Calculated properties

According to rev-vdW-DF2, Ta₄AlSi (I422) has a DOS within ~0.2 eV of E_F of 0.621 states/eV per atom.

According to r²SCAN+SOC, Ta₃Mo₃Ge₂Si (P-62m) has a DOS within ~0.2 eV of E_F of 0.316 states/eV per atom.

At the DFT (LDA) level, CaPtSn (P4/nmm) shows a DOS within ~0.2 eV of E_F of 0.571 states/eV per atom.

According to DFT (LDA), NbMo₂Se₂Te₄ (P3m1) (-1.5% biaxial strain in the (0001) plane) has a DOS within ~0.2 eV of E_F of 0.476 states/eV per atom.